Computed values

Calculations on MgAs2 (space group Pna21, No. 33) with HSE06 yield a theoretical band-gap energy of 1.80 eV.